DFT results

Nb3V (Fm-3m, no. 225), in the unit cell of TiNb3 | HSE | density of states within about 0.2 eV of the Fermi level 1.302 states/eV per atom | mean Fermi velocity 5.288 10⁵ m/s
Os (P6_3/mmc, no. 194) | r²SCAN (remark: doubtful) | density of states within about 0.4 eV of the Fermi level 0.554 states/eV per atom
NiTiSi2 (P4/nmm, no. 129) | PET-OMAD-S (machine-learned potential) | volume 13 Å³ per atom
HfS3 (P2_1/m, no. 11), +3% uniaxial strain parallel to [100] | PET-OMat-S+D3(BJ) (machine-learned potential) | energy relative to the unstrained cell 5.918 meV/atom | uniaxial stress, positive in tension 3.037 GPa
GaCuSSe (I2_12_12_1, no. 24) | HSE | volume 20 Å³ per atom
Sr2OBrI (C2/m, no. 12) | r2SCAN+D4 | volume 33 Å³ per atom
SnPtLuLi (F-43m, no. 216) | DFT-LDA | volume 17 Å³ per atom
NaCeS2 (R-3m) | HSE | net magnetic moment 0.2 μB per atom
Al4CuRu3 (P4/mmm, no. 123) | MS-B86bl | density of states within about 0.2 eV of the Fermi level 0.342 states/eV per atom
GaInAsSb (Cc, no. 9) | DFT-LDA | computed band gap 0.0 eV
zinc-blende ZnSe (F-43m), +2.25% uniaxial strain along [110], other dimensions held | r²SCAN | lowest optical phonon at the zone centre (negative if imaginary) 193.4 cm⁻¹ | mean electronic relative permittivity 6.443 | long-wavelength refractive index (mean over directions) 2.538 [experiment: unstrained ZnSe (F-43m): electronic permittivity 5.8, refractive index 2.43 (IR window material)]
Ca3GeO5 (P-43m, no. 215) | r²SCAN (remark: without LO-TO splitting) | highest zone-center phonon frequency 789 cm⁻¹